r²SCAN gives PbFCl-type SrBrF (calculated at 300 K) a frequency below which heat is carried in 100 nm grains (50%) of 78 cm-1 and a frequency below which heat is carried in 100 nm grains (90%) of 165 cm-1.
r²SCAN gives monoclinic GaBiTe (Pm) a refractive indices for light polarised (at θ = 75° from z and φ = 0° from x) of 2.960, a refractive indices for light polarised (at θ = 15° from z and φ = 180° from x) of 3.054 and a refractive indices for light polarised (along b) of 3.464.